Computed values

r2SCAN+rVV10//rev-vdW-DF2 gives the surface reaction cyclo[CH2CHCHCHCHCHCHCH]* -> cyclo[CHCHCHCHCHCHCHCH]* + H* on the (001) face of η2-CuAl, Al/Cu-terminated, in the b < c < a setting (remark: not checked against measurements) a reaction energy with each species adsorbed separately of -0.14 eV.

HSE06 predicts that the titanium-yttrium pair (Ti_Hf–Y_Hf) in HfSiO4 in I41/amd, #141 (charge 0, spin 1/2, about C1 symmetry, nucleus: Y with 8 O at 2.20 to 2.43 Å, part of the defect, 2.33 Å from the atom with the most spin) has a ∫(ρ↑ − ρ↓) dV over the atom's Voronoi cell of 0.000 electrons and a d-orbital spin population in the atom's PAW sphere of -0.001 electrons.

LDA gives a bilayer of GaSe-type In2SSe (S-In-In-Se from the bottom) on InSe in AbbA AccA stacking (sites lettered from the bottom, anions in capitals, strained to a common lattice) (remark: not checked against measurements) a ΔE relative to AbbA BaaB stacking of 76.60 meV per unit cell, a van der Waals gap (distance between facing atomic planes) of 3.668 angstrom and an electrostatic potential offset between vacuum plateaus (top minus bottom) of 214.5 mV.

ωB97M-V/SMD//B3LYP-D4 gives W-O bond breaking by HF(aq) in WO3 modeled as a WO2(OH)-OWO2OH cluster (6 further explicit waters, etchant at 1 mol/L, a path on which the metal first binds the new group) (remark: this method missed its lab check; includes the metal's uptake of water; the metal may hold too few waters; forms with a further bridge, which can be much lower, were left out) a ΔG_RC relative to isolated reactants (T = 25 °C) of -59.6 kJ/mol, a ΔG_TS1 referenced to the separate reactants (W–F bond making and H transfer, T = 25 °C) of -35.9 kJ/mol, a free energy of intermediate 1 (bond not yet cleaved, new ligand other than water bound to the metal) at 25 °C with respect to the separated reactants of -91.2 kJ/mol, a G(TS2) − G(separated reactants) for H transfer at 25 °C of -47.2 kJ/mol, a second-intermediate free energy referenced to the free reactants (bond not yet broken, entering group other than water bonded to the metal, 25 °C) of -68.6 kJ/mol and a free energy of the third transition state (W-O bond breaking) with respect to the isolated reactants at 25 °C of -28.8 kJ/mol.

r2SCAN + one-dimensional multiphonon theory with HSE06 coupling predicts that sodium at the indium position in InP (net spin 1 μB at charge -1 and 0 μB at charge -2) (remark: from an extrapolated curve; near or past the s-wave limit, so it only shows fast capture; such values missed their lab check badly, and real capture can be far faster) has a direct nonradiative multiphonon hole capture cross section at T = 300 K, initial charge state -2 of 2.3e-14 cm².

r2SCAN-D4/SMD//B3LYP-D4 gives the aqueous oxidation of the Si-As bond of SiH2(OH)-AsH2 (a cluster model of arsenic-doped silicon) by H2O2 with HF (3 further explicit waters, etchant at 1 mol/L, its parts already together, multistep oxidation) (remark: this method missed its lab check) a maximum Gibbs energy rise from the reactants or any minimum to a later transition state at 25 °C of 49.2 kJ/mol and a log10 of the pseudo-first-order Eyring rate constant per bond in s⁻¹ at 25 °C and 1 mol/L preassociated etchant of 4.2.

r2SCAN+rVV10 gives the removal of one surface atom as H2O(g) on reconstructed hydroxylated tetragonal SrTiO3(001), SrO-terminated, with OH bridging two Sr and lattice OH, after adsorbing 0.8 HCl per nm² (1.21 nm² cell) (remark: not checked against measurements; a rebuilt layer, which a real surface needn't reach; an upper bound) a minimum removal energy over the sites sampled, any ligands coming from the surface of 1.00 eV.

DD-PBE0 on HSE06 geometries predicts that La on Hf's site next to W on Hf's site in monoclinic HfO2 in P21/c (charge -2, spin 3/2, about C1 symmetry, nucleus: Hf with 7 O at 2.03 to 2.27 Å, 3.35 Å from the atom with the most spin) (remark: hardly checked against measurements for such a metal; the isotropic part lacks core polarization) has a ¹⁷⁷Hf Fermi contact hyperfine interaction of 5.86 MHz and an axial part (A∥ − A_iso)/2 of the ¹⁷⁷Hf hyperfine tensor of -0.22 MHz.

HSE06 gives chromium at the titanium position in anatase (TiO2) (charge 0, spin 1, about C2v symmetry, nucleus: Ti with 6 O at 1.94 to 1.98 Å, 3.75 Å from the atom with the most spin, mean of 2 alike) a ∫(ρ↑ − ρ↓) dV over the atom's Voronoi cell of 0.002 electrons, a local p-channel spin population (PAW-sphere projection) of -0.001 electrons and a d-orbital spin population in the atom's PAW sphere of 0.002 electrons.

DD-PBE0 on HSE06 geometries predicts that rhodium at the silicon position in 4H-SiC in P63mc, #186 (4H polytype, charge -2, spin 3/2, on the hexagonal site of Si, about C3v symmetry, nucleus: Si with 4 C at 1.82 to 1.91 Å, 3.09 Å from the atom with the most spin, mean of 3 alike) (remark: the isotropic part lacks core polarization) has a ²⁹Si isotropic hyperfine coupling constant of -6.46 MHz and an A_dip(²⁹Si) (A∥ = A_iso + 2A_dip) of 0.36 MHz.

r2SCAN predicts that an O atom (bonded to 3 In; 2.72 Å from the defect) at an O vacancy with one H 4.3 Å away (charge -1; as H on metal; the missing O was bonded to 2 In and 1 Ga; the metals nearest to the vacant site are In at 1.8 Å, In at 2.0 Å, In at 2.2 Å, In at 2.3 Å and In at 3.8 Å) in amorphous In-Ga oxide (In:Ga = 2:1) (remark: not checked against measurements; a learned potential made the glass; it may ionize in a larger cell; metals trap two of the electrons, and in HSE06 such forms are almost never as stable as charge +1; without the cell's charged background, about 0.2 eV higher per unit of positive charge; with the core hole its sign may differ) has an initial-state O 1s core-level binding energy shift relative to the O average in the defect-free film of -0.01 eV and an O 1s binding energy shift in the initial-state approximation, relative to the same atom without the defect of -0.03 eV.

rev-vdW-DF2 predicts that the dissociation of adsorbed Cp2MoH2 into adsorbed CpMoH2 and Cp on the Mo(110) surface bearing 6.8 O per square nanometre (1.75 nm² cell) has a modulus of the imaginary harmonic frequency of the transition structure on a rigid slab of 103 1/cm and a zero-point energy contribution to the forward activation barrier of 0.00 eV.

LAK on r2SCAN geometries predicts that an In atom (bonded to 6 O; 3.86 Å from the defect) at interstitial H (charge -1; as H on metal; nearest metals In at 1.8 Å, In at 2.8 Å, Zn at 2.9 Å, Ga at 3.2 Å and In at 3.2 Å) in amorphous mixed oxide of indium, gallium and zinc in the atomic proportions 10:1:1 (remark: such values missed their lab check, which had only other elements; a learned potential made the glass; usually not the lowest form at this charge; includes a lasting rearrangement of the glass; the sign means little, as η is near 1) has a C_Q(¹¹⁵In) of -212 MHz.

r2SCAN+rVV10 gives the reaction Si-O + H2S → Si-SH + H-O of one molecule with one Si-O bond in methylated silica glass (SiCOH) with three Si atoms per methyl group (simulation cell Si30C10O55H30) (at one 1.62 Å bond picked as typical, with the attacked Si bonded to 4 O, and the leaving O to 2 Si at an angle of 137° to the bond, at the transition state) (remark: the glass is a bond-switching model; the attacked bond doesn't fully break) a QTAIM charge of the attacked Si center of 3.13 e, an atoms-in-molecules (AIM) net charge of the leaving oxygen of -1.53 e, a Bader charge on the S atom of the molecule of -0.52 e and a Bader charge on the transferred H atom of 0.57 e.

r2SCAN predicts that a Zn atom (bonded to 4 O at 1.85 to 2.19 Å) in a-InZnO (In:Zn = 1:3) (defect-free, quenched sample 6) (remark: such values missed their lab check; a learned potential made the glass; the sign means little, as η is near 1) has a ⁶⁷Zn C_Q of 28.7 MHz and an asymmetry parameter of the nuclear quadrupole interaction of 0.97.

r2SCAN gives a Ga atom (bonded to 4 O; to 5 O without the defect; 2.53 Å from the defect) at an O vacancy holding two H (charge +2; as one H on metal and a hydroxyl; the missing O was bonded to 1 In and 2 Ga; nearest metals Ga at 1.9 Å, In at 2.2 Å, Ga at 2.5 Å, Ga at 2.8 Å and Ga at 3.6 Å) in a-InGaO (In:Ga = 1:2) (remark: not checked against measurements; a learned potential made the glass; without the cell's charged background, about 0.2 eV higher per unit of positive charge; with the core hole its sign may differ) an initial-state Ga 1s core-level binding energy shift relative to the Ga average in the defect-free film of 0.37 eV and a Ga 1s binding energy shift in the initial-state approximation, relative to the same atom without the defect of 0.51 eV.